Computed values

| Crystal | Case | Theory | Remark | Integrated IR absorption intensity per cell, polarised along the surface normal [km/mol] |
|---|---|---|---|---|
| alpha-cristobalite SiO<sub>2</sub> (101) surface carrying 4.9 × 10¹⁴ single silanols/cm² | band of the Si-Cl stretch of Cl bonded to Si (one mode per cell) at the reacting site after the step O-SiMe3* + SiH2Cl2 → O-SiH2Cl* + SiMe3Cl (earlier: SiMe3(NMe2) binds at O-H and loses NMe2 as HNMe2), computational cell 1.6 nm² in area | rev-vdW-DF2 | not checked against measurements; the product may have lower forms | 4.3 |